{"formula": "Si", "case": "complex of substitutional In and the Si self-interstitial, charge 0, spin 1/2, about Cs symmetry, nucleus: Si with 6 Si at 2.46 to 2.80 Å and 1 In at 2.52 Å, part of the defect and with the most spin", "xc": "PBEsol on HSE06 geometries", "remark": "probably depends on the cell's size; the isotropic part lacks core polarization", "isotropic part of the ²⁹Si hyperfine tensor [MHz]": -18.0, "axial spin-dipolar term b of the ²⁹Si A-tensor (A∥ = a_iso + 2b) [MHz]": -11.2}